4H-SiC (space group P6_3mc, No. 186), vanadium at the silicon position adjacent to a silicon antisite on the carbon site, most favourable atomic arrangement for each defect charge by r²SCAN (remark: not checked against measurements) => lowest eigenvalue of the elastic dipole tensor in charge state +1, with the Fermi level at the VBM (positive for lattice expansion) 7.4 eV, intermediate principal value of the elastic dipole tensor (positive = expansive) for charge state +1, Fermi level at the VBM 28.8 eV, highest principal component of the elastic dipole tensor, P_max (charge state +1, Fermi level at the valence band maximum, positive for expansion of the host) 28.8 eV
α-quartz GeO2 (space group P3_121, No. 152), phosphorus-aluminum pair (P_Ge–Al_Ge), most favourable atomic arrangement for each defect charge by DD-r2SCAN (remark: not checked against measurements) => lowest eigenvalue of the elastic dipole tensor in charge state 0 (positive for lattice expansion) -3.2 eV, intermediate principal elastic dipole component, charge 0 (sign convention: positive = expansive) -1.7 eV, P1 in the 0 charge state (elastic dipole principal values ordered P1 ≥ P2 ≥ P3, positive for dilatation of the crystal) 0.6 eV